According to r2SCAN meta-GGA, a (110) slab of tetragonal intermetallic Hf5NbRh4 (space group #123) (4.7 Å film) has an average distance from each atom to its closest neighbor of 2.637 Å, a slab thickness between the outermost nuclei of 2.454 Å and a shortest interatomic contact of 2.622 Å.

According to HSE06 hybrid DFT, the (100) surface of K2CdSnS4 (space group I-4) (14.5 Å film) has an average distance from each atom to its closest neighbor of 2.607 Å, a slab thickness between the outermost nuclei of 13.15 Å and a shortest interatomic contact of 2.311 Å.

At the r2SCAN meta-GGA level, a (010) slab of monoclinic intermetallic CaLa2Ni4Ga2 (space group #12) (4.1 Å film) shows an average distance from each atom to its closest neighbor of 2.472 Å, a slab thickness between the outermost nuclei of 2.870 Å and a shortest interatomic contact of 2.340 Å.

According to r2SCAN meta-GGA, the (10-11) surface of Pt2Ag3 (space group R-3m) (9.6 Å film) has an average distance from each atom to its closest neighbor of 2.746 Å, a slab thickness between the outermost nuclei of 8.386 Å and a shortest interatomic contact of 2.641 Å.

At the HSE06+D3 level, a 2D slab of trigonal cadmium iodide (CdI2) (space group #164) (2 layers) shows an average distance from each atom to its closest neighbor of 3.002 Å, a thickness between the outermost atoms of 10.44 Å and a mean interlayer distance of 7.025 Å.

According to r2SCAN meta-GGA, a (001) slab of cubic intermetallic VAl12 (space group #204) (11.3 Å film) has an average distance from each atom to its closest neighbor of 2.667 Å, a slab thickness between the outermost nuclei of 9.969 Å and a shortest interatomic contact of 2.626 Å.

According to r2SCAN meta-GGA, a (11-20) slab of rhombohedral intermetallic BaZn2Al (space group #160) (4.3 Å film) has an average distance from each atom to its closest neighbor of 2.754 Å, a slab thickness between the outermost nuclei of 2.675 Å and a shortest interatomic contact of 2.533 Å.

At the r2SCAN meta-GGA level, a (001) slab of tetragonal intermetallic Au2Ag (space group #139) (12.3 Å film) shows an average distance from each atom to its closest neighbor of 2.895 Å, a slab thickness between the outermost nuclei of 10.32 Å and a shortest interatomic contact of 2.890 Å.

At the DFT (PBEsol) level, a (100) slab of tetragonal intermetallic CoGa3 (space group #136) (9.3 Å film) shows an average distance from each atom to its closest neighbor of 2.361 Å, a slab thickness between the outermost nuclei of 7.866 Å and a shortest interatomic contact of 2.306 Å.

At the HSE06 hybrid DFT level, a (010) slab of monoclinic barium scandium gold sulfide (BaScAuS3) (space group #11) (5.9 Å film) shows an average distance from each atom to its closest neighbor of 2.513 Å, a slab thickness between the outermost nuclei of 4.881 Å and a shortest interatomic contact of 2.326 Å.

At the r2SCAN meta-GGA level, a (100) slab of orthorhombic tungsten vanadium oxide (WVO4) (space group #31) (5.6 Å film) shows an average distance from each atom to its closest neighbor of 1.809 Å, a slab thickness between the outermost nuclei of 4.620 Å and a shortest interatomic contact of 1.758 Å.

According to DFT (PBEsol), a (010) surface slab of intermetallic TaPd6Cu5 (about 12 Å thick ({110} on the underlying tetragonal axes), with Au for the outermost Cu) has an average distance from each atom to its closest neighbor of 2.610 Å, a thickness between the outermost atoms of 10.19 Å and a nearest-neighbor distance between a substituted site and the rest of the film of 2.616 Å.

At the r2SCAN meta-GGA level, a (0001) slab of hexagonal intermetallic Pd3In (space group #194) (15.9 Å film) shows an average distance from each atom to its closest neighbor of 2.796 Å, a slab thickness between the outermost nuclei of 13.69 Å and a shortest interatomic contact of 2.783 Å.

At the HSE06 hybrid DFT level, a (010) slab of monoclinic ordered In0.25Al0.75As0.75Sb0.25 (space group #8) (4.2 Å film) shows an average distance from each atom to its closest neighbor of 2.453 Å, a slab thickness between the outermost nuclei of 3.221 Å and a shortest interatomic contact of 2.389 Å.

At the r2SCAN meta-GGA level, a (101) slab of tetragonal intermetallic Mg2La3Ag (space group #123) (11.0 Å film) shows an average distance from each atom to its closest neighbor of 3.247 Å, a slab thickness between the outermost nuclei of 10.02 Å and a shortest interatomic contact of 3.106 Å.

At the HSE06 hybrid DFT level, a (110) slab of orthorhombic yttrium lutetium sulfide (YLuS3) (space group #63) (10.7 Å film) shows an average distance from each atom to its closest neighbor of 2.600 Å, a slab thickness between the outermost nuclei of 9.757 Å and a shortest interatomic contact of 2.545 Å.